First-principles data

According to DFT-r2SCAN, CoPt12Zn3 (P4/mmm) has a Co-site Vzz of -2.73 ×10²¹ V/m², an EFG asymmetry parameter η at the Co site of 0.00, a modulus of the cobalt nuclear quadrupole coupling e²Qq/h of 27.8 MHz and a highest zero-field quadrupole resonance frequency of the Co nuclei of 5.95 MHz.

At the DFT-r2SCAN level, Mg3Ag3Zn2Ga (P-62m) shows an Ag 4d orbital occupancy per atom of 9.9, an occupied Ag 4d band center relative to the Fermi level of -5.31 eV, a Zn 3d orbital occupancy per atom of 10, an occupied Zn 3d band center relative to the Fermi level of -7.78 eV, a Ga 4s orbital occupancy per atom of 1.5 and an occupied Ga 4s band center relative to the Fermi level of -6.41 eV.

According to DFT-r2SCAN, Ti4Mo3Cu (Pmmm) has a real part of the relative permittivity at 633 nm of -3.0 and an ε2 at 633 nm of 24.

At the r²SCAN+rVV10 level, Cs2SeBr4Cl2 (I4/mmm) shows a conduction-band density-of-states effective mass of 1.2 m0, an effective density of states for electrons at T = 300 K of 3.4e+19 cm^-3, an energy of the next conduction band above the lowest one of 1.04 eV, a valence-band hole effective mass of 1.3 m0, a hole density-of-states effective mass of 2.8 m0 and an effective density of states for holes at T = 300 K of 1.2e+20 cm^-3.

At the DFT-r2SCAN level, Ba2Pt6SiB (R-3m) shows a Ba 5d contribution to N(EF) in states per eV per Ba atom of 0.22, a Pt 5d contribution to N(EF) in states per eV per Pt atom of 0.26, a Si 3p contribution to N(EF) in states per eV per Si atom of 0.18 and a B 2p contribution to N(EF) in states per eV per B atom of 0.38.

According to r²SCAN+rVV10, Ta2PdS5 (Cmcm) has a reflectivity for light of wavelength 450 nm of 36 %, a reflectivity for light of wavelength 550 nm of 31 %, a reflectivity for light of wavelength 633 nm of 33 % and a reflectivity for light of wavelength 650 nm of 33 %.

According to DFT-HSE06, Ba2ZrSe4 (I4/mmm) has a calculated band-gap energy of 0.90 eV.

According to r²SCAN+rVV10, C12H16Cl4N2O6Pd (P-1) has a distance between the nearest palladium and chlorine atoms of 2.32 Å.